Calculated properties

MnIrCoAl intermetallic in P4222, No. 93 | GAM | electronic DOS in a window of about ±0.4 eV centered on the Fermi energy: 0.871 states/eV per atom | spin polarisation of the electronic states near the Fermi level: -8.00 % | maximum atom-resolved spin moment: 3.575 μB